DFT results

Q: What does hybrid DFT (HSE06) give for U3Si (Pm-3m)?
A: The DOS near EF (about ±0.2 eV) is 0.833 states/eV per atom and the Fermi velocity averaged over the Fermi surface is 4.047 10⁵ m/s.

Task: estimate the vdW-DF2 result for orthorhombic ordered Hf1.5Zr0.5As2O (Amm2, no. 38).
Answer: DOS near EF (about ±0.2 eV) 0.135 states/eV per atom

Q: What does r2SCANh give for orthorhombic NaAcPb2S4 (Cccm, no. 66) (remark: doubtful: it includes the strain energy of another functional's geometry)?
A: The energy relative to the ordered I4/mmm structure is 18.11 meV/atom.

Q: What does DFT (PBEsol) give for rhombohedral dinickel trisulfide (R-3, no. 148)?
A: The DOS near EF (about ±0.2 eV) is 0.598 states/eV per atom, the polycrystalline shear modulus in the Voigt-Reuss-Hill approximation is 40.01 GPa, the aggregate Young's modulus Y (VRH) is 104.7 GPa, the elastic stiffness constant C11 is 192.2 GPa, the elastic stiffness constant C12 is 84.52 GPa and the elastic stiffness constant C13 is 58.82 GPa.

Q: What does HLE17 give for rhombohedral COTe (R3m, no. 160) (at 1 GPa) (remark: doubtful)?
A: The average electron effective mass is 1.41 m₀.

Task: estimate the AM05 result for orthorhombic V11Mn (Immm, no. 71).
Answer: DOS near EF (about ±0.4 eV) 1.447 states/eV per atom

Q: What does DFT (PBEsol) give for orthorhombic FePdNi (Imm2, no. 44)?
A: The density is 10.00 g/cm3, the nearest-neighbor distance averaged over all atoms is 2.527 Å, the lattice parameter along the a axis is 2.627 Å, the b-axis lattice constant is 3.501 Å, the unit-cell parameter c is 7.978 Å and the shortest interatomic distance involving Pd is 2.592 Å.

Q: What does DFT (r2SCAN) give for hexagonal InB2N3 (P63/m, no. 176) (at 1 GPa)?
A: The directionally averaged hole effective mass (harmonic mean) is 1.613 m₀.

Q: What does MS-B86bl give for Co4GeSi (P4/mmm) (on the lattice of Pt4GeSi)?
A: The net magnetization is 0.84 μB per atom.

Q: What does PBEsol+SOC give for tetragonal ordered MnS0.5Se0.5 (I41/amd, no. 141) (remark: not the ground state)?
A: The DOS near EF (about ±0.2 eV) is 0.462 states/eV per atom, the maximum local spin moment is 4.247 μB and the maximum magnitude of the site-projected orbital moment is 0.012 μB.

Task: estimate the vdW-DF2 result for orthorhombic ordered Sn0.4Ge0.6Se (Immm, no. 71).
Answer: enthalpy of formation -0.34 eV/atom

Task: estimate the DFT-LDA result for trigonal MgMnTeO6 (P312, no. 149) (at 2 GPa) (remark: not the ground state).
Answer: net magnetization 0.33 μB per atom